Simulation summary

## orthorhombic Ba2FeVO6 (space group Pmm2, #25), -2.4% strain along the [100] axis, no transverse cell relaxation
LDA results
magnetic moment per atom: 0.4 μ_B/atom

## rhombohedral La2MnFeO6 (space group R-3, #148)
r2SCAN results
remark: not the ground state
magnetic moment per atom: 0.1 μ_B/atom